Computed values

## the reaction Ru(CH3CH(CH2)CH3)Cl3* → RuCl3* + CH3CH(CH2)CH3* on Al-terminated RuAl(100)
RPBE//rev-vdW-DF2 results
remark: this method puts whole depositions too far uphill; a bond is so stretched that an adsorbate may be little more than its pieces
reaction energy relative to isolated adsorbed species, without coadsorbate interactions: 0.01 eV

## electron-attachment-induced dissociation of gaseous ZnCl(OAc) into Cl and isomerized Zn(OAc)⁻
ωB97M-V//ωB97X-D3(BJ) results
remark: not checked against measurements
thermochemical onset at 0 K: 2.65 eV

## amorphous HfO2 on an amorphous In2O3 substrate, model's 7 O atoms bonded to three In and one Hf in the amorphous In2O3 in a stack
PBEsol on HSE06 geometries results
remark: atoms' shifts narrowly missed their lab check; one small model of the interface
mean initial-state ΔBE(O 1s) relative to the a-In2O3 interior average: -0.10 eV
minimum initial-state O 1s core-level shift relative to the mean line inside the amorphous In2O3: -0.50 eV
maximum O 1s binding-energy shift in the initial-state approximation, referenced to the mean in the amorphous In2O3 interior: 0.46 eV

## Al(CH3) adlayer on the Co(0001) surface, cell cross-section 0.85 nm^2
rev-vdW-DF2 results
remark: not checked against measurements
ΔE_f per adsorbate at 9.4 nm^-2 vs. Al(s), CH4(g), H2(g), mean: -0.51 eV
ΔE_f per adsorbate at 10.6 nm^-2 vs. Al(s), CH4(g), H2(g), mean: -0.36 eV

## ZrO2:Ti (Pca2₁, Ti on 9.38% of cation sites), unstressed, one Zr29Ti3O64 SQS, uniform polarization inversion, SA-type oxygen displacement across the cation planes, Pbcm structure on the path
r2SCAN results
remark: the same calculation in r2SCAN+rVV10 missed its lab check; real films switch at far lower fields
intrinsic coercive field from the maximum slope of the switching path, forward: 12.6 MV/cm
intrinsic coercive field from the maximum slope of the switching path, backward: 12.8 MV/cm

## bare Mo(110), reaction MoO2Cl2 → MoO2Cl* + Cl* at a full inhibitor layer of isopropanol (bound by iPrOH → C3H7O* + ½ H2; 3.9 per nm²), 1.54 nm² cell, gas at 10 Pa
transition-state theory on optB88-vdW//r2SCAN+rVV10 results
remark: not checked against measurements; an upper limit; the inhibitors move aside, over an unknown barrier; with estimated vibrations
log10 γ (γ = reaction probability per collision) at 400 °C: 0.0

## gas-phase dissociative ionization e⁻ + NEt3 → CH3CH2N(CH2CH2)CH2CH3⁺ (rearranged) + H + 2 e⁻, parent molecule: triethylamine
CCSD(T)//ωB97X-D3(BJ) results
thermochemical onset at 0 K: 8.69 eV

## gas-phase dissociation AsH2(SiMe3) → AsH2 + SiMe3
CCSD(T)//ωB97X-D3(BJ) results
remark: not checked against measurements
bond dissociation energy (BDE) at 0 K: 2.92 eV